rMS-RPBEl gives In2B2PSb3 (space group P3m1) a formation enthalpy of 0.30 eV per atom.